Calculations on gaseous [Ag(NMe2)]2 with PBE0-D3(BJ) yield an Ag-N bond length (central atom to ligand) of 2.247 Å, a q(Ag) of the central atom, IAO of 0.54 e, a Q_Bader of the central Ag of 0.46 e and a d(M···M), M = central atom of 2.700 Å.